Computed values

Rb₂Rh₃Se₄ (#69) / r2SCAN+rVV10 / Bader partial charge averaged over Rb sites 0.80 e / Bader partial charge averaged over Rh sites 0.12 e / Bader partial charge averaged over Se sites -0.49 e
Nb₂Se (#129) / r2SCAN+rVV10 / Bader partial charge averaged over Nb sites 0.48 e / Bader partial charge averaged over Se sites -0.96 e
Sr₂Pt₄Al₃Sn (#115) / r²SCAN / Bader partial charge averaged over Sr sites 1.43 e / Bader partial charge averaged over Pt sites -2.18 e / Bader partial charge averaged over Al sites 1.80 e / Bader partial charge averaged over Sn sites 0.46 e
Ni₂HTeO₆ (#1) / r2SCAN+U / Bader partial charge averaged over Ni sites 1.44 e / Bader partial charge averaged over H sites 0.63 e / Bader partial charge averaged over Te sites 3.37 e / Bader partial charge averaged over O sites -1.15 e